Calculations on the process HF + SnF3(OSi(OH)3) → Si(OH)4 + SnF4 in the aqueous phase (purely implicit solvation in pure water, undissociated molecules at 1 M) with ωB97M-V/SMD//B3LYP-D4 (remark: checked against only a few measurements; the continuum hydrates HF too weakly) yield a ΔG of reaction (25 °C) of -12.9 kJ mol⁻¹ and a Δ_rE (electronic) of -1.9 kJ mol⁻¹. Calculations on the aqueous reaction HF + SiH2(NH2)(SiH3) → SiH2F(NH2) + SiH4 (undissociated molecules at 1 mol/L in pure water, no explicit solvent) with r²SCAN-D4/SMD//B3LYP-D4 (remark: checked against only a few measurements; the continuum hydrates HF too weakly) yield a ΔG of reaction (25 °C) of -148.7 kJ mol⁻¹. With ωB97M-V/SMD//B3LYP-D4, we obtain for the aqueous reaction NH2OH + Ge(OH)3(GeH3) → Ge(OH)3(ONH2) + GeH4 (undissociated molecules at 1 mol/L in pure water, no explicit solvent) (remark: checked against only a few measurements) a ΔG of reaction (25 °C) of 4.5 kJ mol⁻¹ and a Δ_rE (electronic) of 9.4 kJ mol⁻¹. Calculations on the aqueous reaction CH3C(O)OOH + Si(OH)3(SiF3) → CH3COOH + Si(OH)3(OSiF3) (undissociated molecules at 1 mol/L in pure water, no explicit solvent) with LC-ωPBE-D3(BJ)/SMD//B3LYP-D4 (remark: checked against only a few measurements) yield a ΔG of reaction (25 °C) of -573.3 kJ mol⁻¹. With ωB97M-V/SMD//B3LYP-D4, we obtain for the aqueous reaction H3PO4 + Al(OH)2(NHAlF(OH)(H2O))(H2O) → P(O)(OH)2(OAlF(OH)(H2O)) + Al(OH)2(NH2)(H2O) (purely implicit solvation in pure water, undissociated molecules at 1 M) (remark: checked against only a few measurements) a ΔG of reaction (25 °C) of -69.2 kJ mol⁻¹ and a Δ_rE (electronic) of -68.9 kJ mol⁻¹. Calculations on the solution-phase reaction SnF3(OSi(OH)3) + H3PO4 = SnF3(OP(O)(OH)2) + Si(OH)4 (as written, in water) (purely implicit solvation in pure water, undissociated molecules at 1 M) with DLPNO-CCSD(T)/CBS//B3LYP-D4 plus ωB97M-V/SMD solvation (remark: checked against only a few measurements) yield a ΔG of reaction (25 °C) of 5.9 kJ mol⁻¹. With ωB97M-V/SMD//B3LYP-D4, we obtain for the reaction H3PO4 + Si(OH)3(NHSiF3) → Si(OH)3(NH2) + SiF3(OP(O)(OH)2) in water (purely implicit solvation in pure water, undissociated molecules at 1 M) (remark: checked against only a few measurements) a ΔG of reaction (25 °C) of -6.9 kJ mol⁻¹ and a Δ_rE (electronic) of -4.9 kJ mol⁻¹. Calculations on the aqueous reaction H2O + Mo(O)2(OH)(NHMo(O)2(OH)) → Mo(O)2(OH)(NH2) + Mo(O)2(OH)2 (undissociated molecules at 1 mol/L in pure water, no explicit solvent) with DLPNO-CCSD(T)/CBS//B3LYP-D4 plus ωB97M-V/SMD solvation (remark: checked against only a few measurements) yield a ΔG of reaction (25 °C) of -68.4 kJ mol⁻¹. With DLPNO-CCSD(T)/CBS//B3LYP-D4 plus ωB97M-V/SMD solvation, we obtain for the aqueous reaction H2O2 + H4O4Si2 (SMILES O[Si]1(O)O[SiH2]O1) → Si(OH)2(OOH)(OSiH2OH) (purely implicit solvation in pure water, undissociated molecules at 1 M) (remark: checked against only a few measurements) a ΔG of reaction (25 °C) of -57.5 kJ mol⁻¹. Calculations on the aqueous reaction H3PO4 + In(OH)2(NHInCl2(H2O))(H2O) → P(O)(OH)2(OInCl2(H2O)) + In(OH)2(NH2)(H2O) (purely implicit solvation in pure water, undissociated molecules at 1 M) with r²SCAN-D4/SMD//B3LYP-D4 (remark: checked against only a few measurements) yield a ΔG of reaction (25 °C) of -28.2 kJ mol⁻¹. With LC-ωPBE-D3(BJ)/SMD//B3LYP-D4, we obtain for the reaction HF + Ti(OH)(OSiH3)3 → SiH3(OH) + TiF(OH)(OSiH3)2 in aqueous solution (purely implicit solvation in pure water, undissociated molecules at 1 M) (remark: checked against only a few measurements; the continuum hydrates HF too weakly) a ΔG of reaction (25 °C) of -30.6 kJ mol⁻¹.